[r2SCAN+rVV10] AgLaOS(001) [P4/nmm]/Lu2O3(110) [Ia-3] stack: work of separation = 1.36 J/m^2, d_min (film–substrate) = 2.12 Å, interface dipole = 0.71 eV
[r2SCAN+rVV10] Nb2C(011) [Pnma]/Hg2GeSe4(001) [I-4] stack (remark: this method failed a lab check: work of separation): work of separation = 2.29 J/m^2
[r2SCAN+rVV10] PtGe(011) [Pnma]/Nb(110) [Im-3m] stack: work of separation = 3.39 J/m^2, d_min (film–substrate) = 2.53 Å, contact potential difference Φ(film) − Φ(substrate) = 0.18 eV
[r2SCAN+rVV10] Fm-3m Cu(111) on P2/c YTaO4(010) (remark: this method failed a lab check: work of separation): work of separation = 0.67 J/m^2